DFT results

- KGe2N3 (Cmc21): r2SCAN calculated density 4.80 g/cm^3, E_compound − E_competing phases -69 meV atom⁻¹, E_coh 4.09 eV atom⁻¹
- PrMg5 (P6/mmm), interstitial He: r2SCAN (remark: 4f moments left out) single-atom helium binding energy in the host -1.31 eV, lattice volume expansion due to a single helium interstitial 12.3 Å3, net cell magnetic moment change ΔM for one added He atom 0.00 μB
- barium copper telluride BaCu₂Te₂ (Pnma): r2SCAN average volume per atom 26 Å³ per atom
- aluminum tungsten oxide AlW₃O₈ (P1̄), neutral aluminum monovacancy (VAl): r2SCAN+U change in total supercell magnetisation on introducing a vacancy 3 μB